First-principles data

formula & symmetry & theory & result \\
\hline
NaLu(SeO4)2 & C2/m & r2SCAN & 5d-projected electron count per Lu site in the occupied bands 1.1; centre of gravity of the occupied Lu 5d states with respect to the top of the valence band -3.42 eV; 4f-projected electron count per Lu site in the occupied bands 14; centre of gravity of the occupied Lu 4f states with respect to the top of the valence band -1.81 eV; 4p-projected electron count per Se site in the occupied bands 1.4; centre of gravity of the occupied Se 4p states with respect to the top of the valence band -5.42 eV \\
ZrZn11Ga & C2/m & r2SCAN & 4d-projected electron count per Zr site in the occupied bands 3.8; occupied Zr 4d band centre relative to EF -2.01 eV; 3d-projected electron count per Zn site in the occupied bands 10; occupied Zn 3d band centre relative to EF -8.10 eV; 4s-projected electron count per Ga site in the occupied bands 1.5; occupied Ga 4s band centre relative to EF -7.85 eV \\
CaNiAlSi2 & I-4m2 & r2SCAN & 3d-projected electron count per Ni site in the occupied bands 9.0; occupied Ni 3d band centre relative to EF -2.13 eV; 3p-projected electron count per Al site in the occupied bands 2.3; occupied Al 3p band centre relative to EF -4.85 eV; 3p-projected electron count per Si site in the occupied bands 3.4; occupied Si 3p band centre relative to EF -3.69 eV \\
LiScGe2O6 & P21/c & r2SCAN & 2p-projected electron count per O site in the occupied bands 5.0; centre of gravity of the occupied O 2p states with respect to the top of the valence band -2.01 eV \\
TlNdMo2O8 & P4/nnc & r2SCAN & 6s-projected electron count per Tl site in the occupied bands 1.9; centre of gravity of the occupied Tl 6s states with respect to the top of the valence band -2.40 eV; 6p-projected electron count per Tl site in the occupied bands 0.4; centre of gravity of the occupied Tl 6p states with respect to the top of the valence band -2.57 eV; 5d-projected electron count per Nd site in the occupied bands 1.1; centre of gravity of the occupied Nd 5d states with respect to the top of the valence band -3.03 eV \\
BaLa5Zn4 & P4/mmm & r2SCAN & 5p-projected electron count per Ba site in the occupied bands 6.0; occupied Ba 5p band centre relative to EF -14.39 eV; 5d-projected electron count per La site in the occupied bands 2.6; occupied La 5d band centre relative to EF -1.38 eV; 4f-projected electron count per La site in the occupied bands 0.1; occupied La 4f band centre relative to EF -0.88 eV \\
YMnIrGe2 & I-4m2 & r2SCAN & 4s-projected electron count per Ge site in the occupied bands 1.3; occupied Ge 4s band centre relative to EF -9.84 eV; 4p-projected electron count per Ge site in the occupied bands 3.1; occupied Ge 4p band centre relative to EF -3.96 eV \\
Ca3Sc2TaN6 & C2/m & r2SCAN & 3d-projected electron count per Sc site in the occupied bands 1.4; occupied Sc 3d band centre relative to EF -1.79 eV; 5d-projected electron count per Ta site in the occupied bands 2.7; occupied Ta 5d band centre relative to EF -2.80 eV; 2p-projected electron count per N site in the occupied bands 4.4; occupied N 2p band centre relative to EF -1.68 eV \\
PdGa12Al6 & R-3 & r2SCAN & 4d-projected electron count per Pd site in the occupied bands 9.3; occupied Pd 4d band centre relative to EF -3.46 eV; 4s-projected electron count per Ga site in the occupied bands 1.1; occupied Ga 4s band centre relative to EF -6.07 eV; 4p-projected electron count per Ga site in the occupied bands 2.0; occupied Ga 4p band centre relative to EF -3.95 eV \\
HfZrRuRh & F-43m & r2SCAN & 5d-projected electron count per Hf site in the occupied bands 2.8; occupied Hf 5d band centre relative to EF -3.24 eV; 4d-projected electron count per Zr site in the occupied bands 2.9; occupied Zr 4d band centre relative to EF -3.23 eV; 4d-projected electron count per Ru site in the occupied bands 7.4; occupied Ru 4d band centre relative to EF -2.95 eV \\
CsMnBi & P4/nmm & r2SCAN+rVV10 & 5p-projected electron count per Cs site in the occupied bands 6.0; centre of gravity of the occupied Cs 5p states with respect to the top of the valence band -9.78 eV; 3d-projected electron count per Mn site in the occupied bands 5.4; centre of gravity of the occupied Mn 3d states with respect to the top of the valence band -3.31 eV; 6s-projected electron count per Bi site in the occupied bands 1.8; centre of gravity of the occupied Bi 6s states with respect to the top of the valence band -10.39 eV \\
EuCoTeO6 & P-31c & r2SCAN+U & 5s-projected electron count per Te site in the occupied bands 0.7; centre of gravity of the occupied Te 5s states with respect to the top of the valence band -9.46 eV; 5p-projected electron count per Te site in the occupied bands 1.2; centre of gravity of the occupied Te 5p states with respect to the top of the valence band -5.63 eV; 2p-projected electron count per O site in the occupied bands 4.9; centre of gravity of the occupied O 2p states with respect to the top of the valence band -2.83 eV \\